NaZnPuO5 (C2/c, no. 15) by HSE06 => calculated min. direct gap 2.79 eV
Sr2Au2Bi (Immm) by r2SCAN+rVV10 => intensity reflection coefficient at 450 nm 51 %, intensity reflection coefficient at 550 nm 56 %, intensity reflection coefficient at 633 nm 52 %, intensity reflection coefficient at 650 nm 51 %
tetragonal spinel cobalt manganite by r2SCAN+U => mean Co Bader volume 11.2 Å³, mean Mn Bader volume 7.9 Å³, mean O Bader volume 12.3 Å³
CeGdH2Cl4 (P-6m2, no. 187) by r2SCAN+rVV10 => cell volume per atom 21.0 Å³ per atom
BaFe2C2 (I4/mmm) by r2SCAN => modulus of elasticity in shear 63.6 GPa, Young's modulus 157 GPa, Poisson's ratio (μ) 0.24, density 6.41 g cm⁻³, hydrostatic bulk modulus 97.9 GPa, A^U 1.7
PaOBrCl (R3m, no. 160) by r2SCAN+rVV10 => μ0M 0.13 T, spin polarization ratio at the Fermi level 100 %
VFe8 (I4/mmm) by r2SCAN => ħω_p (intraband, unscreened) 4.91 eV, unscreened plasma energy (minimum over polarisation directions) 4.76 eV, lowest-energy plasmon 7.15 eV, fraction of incident sunlight absorbed by an opaque specimen 40 %, luminous transmittance of a 10 nm thick film 20 %, spectral extent of optical hyperbolicity 0.00 eV
Y2CuSi3 (Imm2, no. 44) by r2SCAN => lightness in the CIE L*a*b* color space 75, CIELAB red-green coordinate a* -1, CIELAB b* (+ yellow, − blue) 0.00, C* value in CIELAB color space 1
SrCu3Si (P4/nmm, no. 129) by r2SCAN => electronic DOS at the Fermi energy 0.49 per eV per atom
C18H10Cl2N2O2 (P-1) by r2SCAN+rVV10 => single-crystal elastic constant C11 20.4 GPa, single-crystal elastic constant C12 13.3 GPa, single-crystal elastic constant C13 9.6 GPa, single-crystal elastic constant C22 61.9 GPa, single-crystal elastic constant C23 8.8 GPa, single-crystal elastic constant C33 42.6 GPa
Y2Pt6Ga (C2/m, no. 12) by r2SCAN => volume-normalised absorption cross-section of a small spherical particle in water over 400–700 nm 14 μm²/μm³, volume-normalised absorption cross-section of a small spherical particle in water over 700–1350 nm 4.1 μm²/μm³
demicheleite-(Br) (bismuth sulfobromide) (Pnma, no. 62) by HSE06 => calculated band gap 2.67 eV [measured: optical gap = 1.96 eV (optical absorption)]
BaLaMg2Sn2 (P-3m1) by r2SCAN => interband ε2 at 3 eV 12, interband ε2 at 5 eV 6.4
cobalt trifluoride (C2/c, no. 15) by HSE06 => size of the largest magnetic moment inside any cobalt atomic sphere 3.18 μB [measured: CoF3 (rhombohedral VF3 type, R-3c): ordered moment = 4.4 μB (for Co, neutron diffraction)]
UOS (P4/nmm) by r2SCAN => U 6d orbital occupancy per atom 1.6, barycentre of the filled part of the U 6d band referenced to the Fermi energy -4.75 eV, U 5f orbital occupancy per atom 2.8, barycentre of the filled part of the U 5f band referenced to the Fermi energy -1.24 eV, O 2p orbital occupancy per atom 4.6, barycentre of the filled part of the O 2p band referenced to the Fermi energy -5.04 eV
C10H21NO3 (P21, no. 4) by r2SCAN+rVV10 => calculated min. direct gap 5.42 eV